Calculated properties

crystal; space group; system; functional; result
Ba3CoO5; I4/mcm; -; r²SCAN; "mass density 5.93 g/cc; ΔE vs. competing phases -12 meV per atom; cohesive energy (E_coh) 5.19 eV/atom"
intermetallic Dy₂Pd₄Ga₃; Cmce, no. 64; -; r²SCAN; atomic volume 17.7 Å^3/atom
magnesium manganese aluminum oxide (MgMnAlO₄); Imma, no. 74; -; r²SCAN; atomic volume 10.1 Å^3/atom
intermetallic BaPd₃Tl₂; P6mm, no. 183; (101̄1) facet; r²SCAN; surface energy 0.83 J/m2
intermetallic La₃Ni; Pnma, no. 62; (031) facet; r²SCAN; surface energy 0.77 J/m2
Cu16Hg7ReSi8Te24S8; Cm; -; r²SCAN+rVV10; compression modulus 61 GPa
Ba₃RhC₃N₃; P6₃/m, no. 176; -; r²SCAN; atomic volume 21.6 Å^3/atom
magnesium cadmium sulfide (Mg₃CdS₄); P4̄3m, no. 215; Ta atom occupying a Mg lattice site; r²SCAN, against HSE06's band edges; "defect donor level below the conduction band edge 0.19 eV; acceptor transition level relative to the valence band maximum 3.77 eV; deepest defect level measured from the nearest band edge 1.86 eV"
double perovskite ReMnCa₂O₆; -; neutral missing O atom, O-rich; r²SCAN; E_form 4.80 eV
half-Heusler BiPtY; -; -; r²SCAN+rVV10; magnetization M 0.00 μB per atom
Mg2Zr2Ag; I4/mmm; -; r²SCAN; compression modulus 70 GPa
zinc beryllium oxide (Zn₃BeO₄); I4̄2m, no. 121; -; HSE06; "calculated E_g^dir 3.37 eV; mass density 5.38 g/cc; ΔE vs. competing phases 50 meV per atom"
V(SH)S; P21/m; (102) surface; r²SCAN; surface energy 0.19 J/m2
potassium tin oxide (K₄SnO₄); P1̄, no. 2; (101) facet; r²SCAN; IP 3.54 eV
scandium nickel silicide (ScNi₃Si₂); C2/m, no. 12; -; r²SCAN; atomic volume 13.0 Å^3/atom
Cr5Si; P-3m1; (01-12) surface; r²SCAN; surface energy 2.31 J/m2